First-principles data

With DFT (PBE), we obtain for a neutral molybdenum vacancy (next to 6 Te) in Mo2STe3 [P3m1, trigonal] (24-atom supercell, referenced to the pure elements) (remark: doubtful: it includes the strain energy of another functional's geometry) a defect formation energy of 2.87 eV. With DFT (PBE), we obtain for B substituting for Ge (site 2 of 2) in SnGe2WO8 [Cmm2] (1 in 4) (remark: doubtful: it includes the strain energy of another functional's geometry) a ΔE_sub of -1.03 eV.